Simulation summary

Q: What does harmonic transition-state theory on RPBE//rev-vdW-DF2 give for the reaction Al(CH3)* + H* → Al* + CH4* on Al-terminated Al3Ta(110) (remark: a lower minimum lies just before the saddle)?
A: The base-10 logarithm of the per-site forward rate constant in s⁻¹ at 200 °C and unit coverages is -2.5, the base-10 logarithm of the per-site forward rate constant in s⁻¹ at 300 °C and unit coverages is 0.2 and the base-10 logarithm of the per-site forward rate constant in s⁻¹ at 400 °C and unit coverages is 2.0.

Task: estimate the harmonic transition-state theory on rev-vdW-DF2 result for the reaction cyclo[CH2CH2CHCHCH]* → CpH* + H* on Al-terminated θ-CuAl2(001) (remark: this method missed its lab check on barriers).
Answer: log10 k_fwd (s⁻¹) at 200 °C 3.0, log10 k_fwd (s⁻¹) at 300 °C 4.8, log10 k_fwd (s⁻¹) at 400 °C 6.0 and log10 of the reverse rate coefficient in s⁻¹ per surface site at 300 °C, for unit coverages of the reacting species 6.4

Task: estimate the rev-vdW-DF2 result for the breakup of surface-bound CHCCHCC into an adsorbed CCCHCC fragment and one hydrogen adatom on the scandium/silicon-terminated (010) face of ScSi (c the shortest axis, b the longest) (remark: this method missed its lab check).
Answer: ETS − EIS, with the adsorbed reactant as initial state 0.92 eV

Task: estimate the CCSD(T)//ωB97X-D3(BJ) result for F⁻ formation from gaseous PFBr₂ by electron-induced ion-pair dissociation, leaving PBr₂⁺ (remark: not checked against measurements).
Answer: thermochemical reaction threshold ΔE(0 K) 9.93 eV

Q: What does PBE0-D3(BJ)//ωB97X-D3(BJ) give for the gas-phase ion-pair formation e⁻ + GeHF → GeH⁺ + F⁻ + e⁻ (remark: not checked against measurements)?
A: The thermochemical reaction threshold ΔE(0 K) is 9.77 eV.

Task: estimate the ωB97M-V//ωB97X-D3(BJ) result for Br⁻ formation from gaseous MnBr(CO)₅ by electron-induced ion-pair dissociation, leaving Mn(CO)₅⁺ (remark: not checked against measurements).
Answer: thermochemical reaction threshold ΔE(0 K) 6.72 eV

Q: What does scalar-relativistic Hartree-Fock give for the Y–Ag pair (neutral atoms, isolated) (zero of energy at infinitely separated atoms, lowest electronic state obtained) (remark: not checked against measurements)?
A: The energy relative to the separated atoms at R = 2.2 Å is 1.982 eV and the energy relative to the separated atoms at R = 2.4 Å is 0.725 eV.

Q: What does HSE06 on r²SCAN geometries give for a Zn atom (bonded to 3 O and 1 H; to 4 O without the defect; 1.72 Å from the defect) at an O vacancy holding one H (charge -1; as H on metal; the missing O was bonded to 1 In and 2 Zn; nearest metals Zn at 1.9 Å, Zn at 1.9 Å, In at 2.5 Å, Zn at 3.0 Å and Ga at 3.1 Å) in amorphous multicomponent oxide with In, Ga and Zn cations in a mole ratio of 1:1:4 (remark: such values missed their lab check; a learned potential made the glass; metals trap two of the electrons, and in HSE06 such forms are almost never as stable as charge +1; includes a lasting rearrangement of the glass; the sign means little, as η is near 1)?
A: The ⁶⁷Zn C_Q is 15.1 MHz.

Q: What does r²SCAN-D4//ωB97X-D3(BJ) give for the gas-phase dissociative electron attachment e⁻ + SiMeCl → SiCl + CH3⁻ (remark: not checked against measurements)?
A: The thermochemical reaction threshold ΔE(0 K) is 3.02 eV.

Task: estimate the harmonic transition-state theory on RPBE//rev-vdW-DF2 result for Al(CH₃)₃Cl* + MoOCl₃* → Al(CH₃)₂Cl* + MoO(CH₃)Cl₃* on Mo(321) (remark: only an estimate, as no saddle converged; further bonds break past the saddle).
Answer: base-10 logarithm of the per-site forward rate constant in s⁻¹ at 200 °C and unit coverages 5.2, base-10 logarithm of the per-site forward rate constant in s⁻¹ at 300 °C and unit coverages 6.6, base-10 logarithm of the per-site forward rate constant in s⁻¹ at 400 °C and unit coverages 7.6 and log10 of the reverse rate coefficient in s⁻¹ per surface site at 300 °C, for unit coverages of the reacting species 5.2

Task: estimate the r²SCAN-D4/SMD//B3LYP-D4 result for the aqueous cleavage of the Si-O bond of Si(OH)3-OSn(OH)3 (a cluster model of a silicate of Sn) by acid hydrolysis with H3O⁺ (3 further explicit waters, etchant at 1 mol/L, associative path) (remark: this method missed its lab check; the change with temperature is unreliable; the metal has fewer neighbors than in many solids, so may react far more easily than its film; the metal may hold too few waters; forms with a further bridge, which can be much lower, were left out).
Answer: log10 of the per-bond transition state theory rate in s⁻¹ at 80 °C in 1 M etchant 3.9 and log10 of the per-bond transition state theory rate in s⁻¹ at 160 °C in 1 M etchant 5.6

Q: What does r²SCAN+rVV10 give for a gain peak (mostly the O-H stretch of hydrogen-bonded OH bonded to Si) in the infrared difference spectrum (after less before, reacting groups only, field normal to the surface, 20 cm-1 line width) of the step O-H* + SiPh(OMe)3 → O-SiPh(OMe)2* + MeOH on amorphous SiO₂ surface with 4.1 OH groups per nm² (lateral cell size 1.5 nm²) (remark: not checked against measurements; one small patch, and a learned potential made the glass; the product may have lower forms)?
A: The IR intensity gain per cell, expressed as a single line of equal peak height is 190 km/mol.